Computed values

bixbyite yttrium(III) oxide, substitutional Cu on the Y site (CuY), charge +1, spin 1/2, on the Y site with 6 O at a mean 2.28 Å, about C1 symmetry, nucleus: Cu with 4 O at 1.86 to 1.91 Å, part of the defect, 3.23 Å from the atom with the most spin by hybrid DFT (HSE06) (remark: not checked against measurements) → ⁶³Cu quadrupole coupling constant C_Q 102 MHz, η_EFG 0.34